{"formula": "Rb2BeGeSe4", "sg": "No. 70", "xc": "r2SCAN+rVV10 shifted to the HSE06 gap", "refractive index at 589 nm for light polarized along a": 2.29, "b-axis refractive index at 589 nm": 2.15, "refractive index for 589 nm light polarised parallel to the c-axis": 2.12}
{"formula": "Nb2Ru3Ge2", "sg": "R3m", "xc": "r2SCAN shifted to the HSE06 gap", "refractive index at 589 nm (E ⊥ c)": 6.96, "refractive index for 589 nm light polarised parallel to the c-axis": 7.06}